Computed values

formula, symmetry, case, theory, remark, result
wurtzite gallium mononitride, P63mc, "pair made of Al replacing Ga and a F interstitial, charge +1, Cs symmetry, local vibrational mode: the highest of 7", DFT (r2SCAN), -, fractional contribution to the mode's kinetic energy from the larger contributor of 2 nitrogen atoms 1.85 Å from the defect's aluminum 0.37; fractional contribution to the mode's kinetic energy from the smaller contributor of 2 nitrogen atoms 1.85 Å from the defect's aluminum 0.23; proportion of the vibrational mode's kinetic energy localised on the aluminum of the defect 0.23; angle of the mode eigenvector to the crystallographic c axis at the defect's aluminum atom 90 deg
monoclinic hafnium(IV) oxide, P21/c, "pair made of Si replacing Hf and a vacancy on the O sublattice, charge +2, at a 3-fold site of O and a 4-fold site of O, C1 symmetry, local vibrational mode: the highest of 2", DFT (r2SCAN), may lie within the host's longitudinal optical band, fractional contribution to the mode's kinetic energy from the larger contributor of 2 oxygen atoms 1.67 Å from the defect's silicon 0.43; fractional contribution to the mode's kinetic energy from the smaller contributor of 2 oxygen atoms 1.67 Å from the defect's silicon 0.23; proportion of the vibrational mode's kinetic energy localised on the silicon of the defect 0.18
indium gallium zinc oxide (InGaZnO4), P2/m, "pair made of Al replacing Ga and interstitial O, Ga and Zn ordered in rows, charge +1, C1 but nearly Cs symmetry, local vibrational mode: the 3rd highest of 3", DFT (r2SCAN), may lie within the host's longitudinal optical band, squared amplitude of the normalised mass-weighted eigenvector on one O atom at a distance of 1.81 Å from the defect Al 0.23; proportion of the vibrational mode's kinetic energy localised on the aluminum of the defect 0.17; squared amplitude of the normalised mass-weighted eigenvector on one O atom at a distance of 1.80 Å from the defect Al 0.12; squared amplitude of the normalised mass-weighted eigenvector on one O atom at a distance of 1.82 Å from the defect Al 0.10; fraction of the mode's kinetic energy on a nearby O atom 0.08
hafnon (hafnium(IV) silicate), -, "H interstitial, charge +1, C1 symmetry, local vibrational mode: the highest of 4, mainly a stretch of O-H", DFT (r2SCAN), -, proportion of the vibrational mode's kinetic energy localised on the hydrogen of the defect 0.94; squared amplitude of the normalised mass-weighted eigenvector on one O atom at a distance of 1.00 Å from the defect H 0.06; angle of the mode eigenvector to the crystallographic c axis at the defect's hydrogen atom 87 deg
diamond-cubic Ge, Fd-3m, "Si on Ge's site next to interstitial H, at the measured lattice, charge -1, C3v symmetry, local vibrational mode: the highest of 3, mainly a stretch of Si-H", DFT (r2SCAN), the cell may be too small, proportion of the vibrational mode's kinetic energy localised on the hydrogen of the defect 0.98; proportion of the vibrational mode's kinetic energy localised on the silicon of the defect 0.02; vibration angle of the defect's H atom from a ⟨111⟩ direction 0 deg
monoclinic ZrO2, P21/c, "Si on Zr's site, charge 0, C1 symmetry, local vibrational mode: the highest of 3, mainly a stretch of O-Si", DFT (r2SCAN), the structure may be metastable in r2SCAN, squared amplitude of the normalised mass-weighted eigenvector on one O atom at a distance of 1.64 Å from the defect Si 0.59; proportion of the vibrational mode's kinetic energy localised on the silicon of the defect 0.31; squared amplitude of the normalised mass-weighted eigenvector on one O atom at a distance of 1.66 Å from the defect Si 0.02
4H-carborundum, P63mc, "pair made of a N interstitial and a N interstitial, 4H polytype, charge -2, Cs symmetry, local vibrational mode: the 3rd highest of 6 found about its light atoms, shared by the defect's N and N", DFT (r2SCAN), further local modes may be missing, fraction of the mode's kinetic energy on one of the two N atoms of the defect 0.44; squared amplitude of the normalized mass-weighted eigenvector on a C atom 1.44 Å from the defect N 0.31; mode kinetic energy fraction on the second of the defect's two N atoms 0.10; squared amplitude of the normalized mass-weighted eigenvector on a Si atom 1.68 Å from the defect N 0.06; fraction of the mode's kinetic energy on a nearby C atom 0.02; vibration angle from the c-axis for one of the two defect N atoms 15 deg
low quartz (silicon(IV) oxide), -, "pair made of C replacing Si and Ga replacing Si, charge -1, C1 symmetry, local vibrational mode: the 5th highest of 5, in a phonon gap", DFT (r2SCAN), may lie within the host's longitudinal optical band, proportion of the vibrational mode's kinetic energy localised on the carbon of the defect 0.47; squared amplitude of the normalised mass-weighted eigenvector on one O atom at a distance of 1.42 Å from the defect C 0.15; squared amplitude of the normalised mass-weighted eigenvector on one O atom at a distance of 1.41 Å from the defect C 0.08; fraction of the mode's kinetic energy on a nearby Si atom (larger contribution of 2 such atoms) 0.07; squared amplitude of the normalised mass-weighted eigenvector on one O atom at a distance of 1.43 Å from the defect C 0.07; squared amplitude of the normalized mass-weighted eigenvector on a nearby Si atom (smaller value of 2 such atoms) 0.02